{"formula": "Cd2SeTe", "sg": "P3m1", "case": "-1.5% biaxial strain in the (0001) plane", "xc": "PBE0@PBE", "computed direct band gap [eV]": 1.511}
{"formula": "Ba2LaNbO6", "sg": "Fm-3m, No. 225", "xc": "DFT (r2SCAN)", "remark": "doubtful: it includes the strain energy of another functional's geometry", "ΔEf [eV atom⁻¹]": -3.31}